- amorphous InGaZnO4 generated with a cooling rate of 3 K/ps, O atom (neighbours Zn at 1.91 Å (which has 4 O), Zn at 1.93 Å (4 O), In at 2.12 Å (5 O); H at 2.28 Å; 2.28 Å from the defect) at interstitial H (charge 0; as H on metal; nearest metals Zn at 1.7 Å, In at 2.4 Å, Ga at 2.5 Å, Ga at 2.6 Å and In at 3.0 Å): LAK on r²SCAN geometries (remark: a learned potential made the glass; this form is never the stable one in HSE06) s-projected atomic spin population (PAW sphere) 0.006 electrons, p contribution to the atom's net spin in its projector augmented-wave (PAW) sphere 0.180 electrons